compound	space group	case	theory	remark	result
zinc-blende gallium antimonide(110)	F-43m, No. 216	4.3 Å thick	PET-OMat-S (machine-learned potential)	-	surface energy 0.4 J/m2
monoclinic Zr3Si3N8	Pm, No. 6	-	DFT-LDA	-	volume 13 Å³/atom
Mo6C5	C2/m	-	DFT (PBEsol)	-	elastic Debye temperature 569.1 K
monoclinic Bi2InSbTe3Se3	Cm, No. 8	sheet, 2L	PBE+D3(BJ)	doubtful	ionization energy 5.2 eV
WMoSe4	C2/m	-	PBE+D3(BJ)	-	hole mass (harmonic mean over directions) 0.897 m_e
CdI2-type iron(II) bromide	-	sheet, 2L	r2SCAN+rVV10	-	density of states within about 0.2 eV of the Fermi level 0.812 states/eV per atom; spin polarisation near the Fermi level -100 %; largest spin moment on one atom 3.577 μB
Ga3Al2BAsSb5	Cm	-	DFT-LDA	-	volume 25 Å³/atom
monoclinic Te (tellurium)	C2, No. 5	antimony at a substitutional site (SbTe) (site 2 of 2), biaxial ε_∥ = +1.5% on (11-20), doping level 1/24	PBE+D3(BJ)	-	lattice constant a 7.569 Å; lattice constant b 4.281 Å; lattice constant c 6.050 Å; mean distance from the doped site to its 2 nearest neighbours 2.957 Å; change in volume per atom 0.130 %
ZrTiO4	P2/c	(001) surface, 5.2 Å film	DFT (PBE)	-	electron affinity 3.2 eV
B27 titanium monosilicide	-	-	DFT (r2SCAN)	doubtful: the average over energy may be far from the value at the Fermi level itself, and can even change the other way	density of states within about 0.4 eV of the Fermi level 0.370 states/eV per atom
Pt5S2Se8	P1	Cr substituting for Pt (site 1 of 5), 1 in 10	rVV10	-	density of states within about 0.4 eV of the Fermi level 0.225 states/eV per atom; spin polarisation near the Fermi level 9.01 %; net spin moment of the cell 2.815 μB; largest spin moment on one atom 2.563 μB
CsCl	Pm-3m	(110) surface, 11.2 Å film	DFT (PBE)	-	electron affinity 0.9 eV
tetragonal Hf5CN4	I4/m, No. 87	neutral antisite carbon on the nitrogen sublattice (CN), 30 atoms per supercell, pure elements as reference	DFT-LDA	doubtful: it includes the strain energy of another functional's geometry	formation energy 2.4 eV
trigonal WSSe	P3m1, No. 156	sheet, 2L	DFT (r2SCAN)	doubtful	electron affinity 4.7 eV
γ-lithium aluminate(001)	-	7.8 Å thick	revPBE+D3(BJ)	-	ionization energy 6.2 eV
GaAs	-	(110) film, about 10 Å thick	HSE06@PBE	-	electron affinity 3.9 eV